First-principles data

## MoSi2 (I4/mmm), cleavage through a sheet of interstitial O in the (001) plane, C11b structure, 2.44 O per nm² or 1 per 4 primitive cells of the plane, neutral cell, cut between atomic planes 1.33 Å apart, with Si outermost on both sides
PBEsol on rescaled r2SCAN geometries results
remark: not checked against measurements
change in the work of rigid separation from the pure host value, per oxygen atom: -2.21 eV
critical stress σ$_{c}$ for rigid cleavage, estimated at the r²SCAN peak-stress opening: 30.4 GPa
relative change in peak traction compared with the pure crystal, estimated at the r2SCAN peak opening: -15.1 %

## hexagonal TaN (P-6m2), cleavage along a (10-10) plane decorated with O interstitials, WC-type, 1/4 O per primitive surface cell (2.95 per nm²), neutral, cleavage plane between layers spaced 1.70 Å, one side N-terminated, the other Ta-terminated
PBEsol on rescaled r2SCAN geometries results
remark: not checked against measurements; may be of another magnetic state
change in the work of rigid separation from the pure host value, per oxygen atom: -2.56 eV
critical stress σ$_{c}$ for rigid cleavage, estimated at the r²SCAN peak-stress opening: 53.0 GPa
relative change in peak traction compared with the pure crystal, estimated at the r2SCAN peak opening: -15.9 %